- (001) face of silicon (2×1 structure, rest of the surface covered with H), band of the Si-H stretch of SiH bonded to three Si (one mode per cell) beside the reacting site before the step H2O(g) → OH* + H* (at the two atoms of one dimer (bare Si and bare Ge)), computational cell 2.4 nm² in area: PBEsol harmonic normal-mode frequency 2095 1/cm
- α-cristobalite SiO2(101) with 4.9 single silanols per nm², band of the bend of OH bonded to Hf and Si (mixed with the Si-O stretch of O bonded to Hf and Si; one mode per cell) at the reacting site before the step O-HfCl(OH)2* + H2O → O-Hf(OH)3* + HCl (earlier: HfCl4 binds at O-H and loses Cl as HCl, then H2O replaces the grafted group's Cl with OH, releasing HCl (twice)), 1.6 nm² cell: rev-vdW-DF2 (remark: such values missed their lab check in r2SCAN+rVV10) harmonic normal-mode frequency 981 1/cm
- Ru(0001), with a quarter layer of O in hcp hollows (2×2), band of the umbrella of CH3 bonded to three Ru (one mode per cell) at the reacting site after the step AlMe3 → AlMe2* + Me*, 1.0 nm² cell: r2SCAN+rVV10 (remark: such values missed their lab check in r2SCAN+rVV10; the product may have lower forms) harmonic normal-mode frequency 1263 1/cm, harmonic wavenumber after deuteration (H → D) 938 1/cm
- wurtzite AlN in P63mc, Ge on Al's site next to interstitial N, charge -2, Cs symmetry, local vibrational mode: the highest of 2, mostly of atoms other than the defect's N: r²SCAN mode frequency (harmonic) 1046 1/cm, harmonic frequency ω with nitrogen-15 substituted for the defect's nitrogen-14 atom 1043 1/cm, harmonic frequency with ¹⁵N substituted for ¹⁴N at an N site 2.38 Å from the defect N atom 1021 1/cm